* Mo2F5 (C2/c): DFT-LDA mean first-shell distance ⟨R⟩ for the Mo site 2.031 Å
* GaAl5As6 (Pm): PBE0@PBE calculated smallest direct gap 2.706 eV
* BiTlCs2Cl6 (Fm-3m): AM05 atomic volume 37.7 A^3/atom
* Al4TeSeS2 (P3m1), at 1.5 GPa: rVV10 atomic volume 24.4 A^3/atom